clean TiN(100) surface, Hf atom (bonded to 4 Cl, and to N of the surface) of intact adsorbed HfCl4, coverage 0.86 per nm² by r2SCAN on r2SCAN+rVV10 geometries -> net Bader charge of the hafnium atom in the ground state 2.15 e, Bader charge on core-ionised Hf, counting the hole's positive charge 1.87 e, number of electrons gained by the adsorbate on core-hole formation from Bader analysis, which overestimates the charge transfer 1.15
clean m-HfO2(-111), surface Hf atom (bonded to 6 O, and to Cl of the adsorbate; 1.4 Å below the adsorbate-free surface's top heavy atom; one of 3 alike) beside the adsorbed product of the step HfCl4 → HfCl3* + Cl*, coverage 0.76 per nm² by r2SCAN on r2SCAN+rVV10 geometries (remark: the product may have lower forms) -> net Bader charge of the hafnium atom in the ground state 2.62 e, Bader charge on core-ionised Hf, counting the hole's positive charge 2.75 e, initial-state ΔBE(Hf 4f7/2) range across like atoms (max − min) 0.26 eV
ordered Hf0.5Zr0.5O2 (Pc), complex formed by interstitial H and interstitial H, polar orthorhombic phase, Hf and Zr in alternate (001) planes, charge 0, atom: Hf with 7 O at 2.08 to 2.26 Å and 1 H at 2.43 Å, 2.4 Å from the defect by r²SCAN -> net Bader charge on Hf in the ground state 2.65 e, Bader charge difference Δq of Hf (defective minus pristine crystal) -0.01 e
clean β-Si3N4(0001) surface, Hf atom (in C9H24HfN3; bonded to 3 N, H and 2 C, and to N of the surface) of the adsorbed product of the step Hf(NEtMe)4 → Hf(NEtMe)3* + NEtMe*, coverage 0.67 per nm² by r2SCAN on r2SCAN+rVV10 geometries (remark: the surface is metastable, as it has a lower form; the product may have lower forms; less sure, as electrons probably drifted into a level that the hole pulls down) -> Bader charge on core-ionised Hf, counting the hole's positive charge 2.27 e, number of electrons gained by the adsorbate on core-hole formation from Bader analysis, which overestimates the charge transfer 0.42
monoclinic HfO2(010) between Pt(111) electrodes, Hf atom (bonded to 7 O at 2.00 to 2.27 Å; 5.2 Å into the monoclinic HfO2(010) from the electrode's outer plane) in a stack by r²SCAN (remark: one small model of the interface) -> ground-state net Bader charge on the hafnium atom 2.72 e, electron gain on the core-hole atom in bands within about 1 eV of the Fermi level 0.11
α-cristobalite SiO2 (101) with silanol number αOH = 4.9 nm⁻² (single silanols), Hf atom (in C6H19AlHfN3O2; bonded to O and 3 N) of the adsorbed product of the step Al-O-H* + Hf(NMe2)4 → Al-O-Hf(NMe2)3* + HNMe2 (earlier: AlMe3 monomer binds at O-H and loses Me as CH4, then H2O replaces the grafted group's Me with OH, releasing CH4 (twice)), coverage 0.61 per nm² by r2SCAN on r2SCAN+rVV10 geometries (remark: the product may have lower forms) -> net Bader charge of the hafnium atom in the ground state 2.38 e, Bader charge on core-ionised Hf, counting the hole's positive charge 2.41 e, number of electrons gained by the adsorbate on core-hole formation from Bader analysis, which overestimates the charge transfer 0.09
Ru(0001)/amorphous HfO2/Ru(0001) stack, Hf atom (bonded to 5 O at 2.09 to 2.21 Å and 1 Ru at 2.69 Å; 2.5 Å into the amorphous HfO2 from the electrode's outer plane) in a stack by r²SCAN (remark: one small model of the interface; the stack has a lower, rebuilt form) -> ground-state net Bader charge on the hafnium atom 2.48 e, electron gain on the core-hole atom in bands within about 1 eV of the Fermi level 0.30
hafnium in place of an titanium atom in amorphous TiN, mean over sites by r²SCAN (remark: a learned potential made the glass) -> QTAIM charge of Hf 2.02 e, Hf Bader volume 12.3 Å3, magnetic moment on Hf 0.0 Bohr magnetons, minimum interatomic distance to Hf 2.10 Å
an extra Hf atom in amorphous TaN, relaxed from the largest voids, mean over sites by r²SCAN (remark: a learned potential made the glass) -> QB(Hf), relaxed site 1.90 e, VB(Hf), relaxed site 12.4 Å3, μ(Hf) at the equilibrium site 0.0 Bohr magnetons, relaxed NN distance around Hf 2.13 Å
monoclinic HfO2(010) between W(110) electrodes, Hf atom (bonded to 7 O at 2.06 to 2.20 Å; 5.1 Å into the monoclinic HfO2(010) from the electrode's outer plane) in a stack by r²SCAN (remark: one small model of the interface) -> ground-state net Bader charge on the hafnium atom 2.72 e